fluorite-type NiSi2, In_{Ni} center by RPBE (remark: not checked against measurements) => triply degenerate eigenvalue of the elastic dipole tensor (> 0 for dilatation of the crystal) 23.5 eV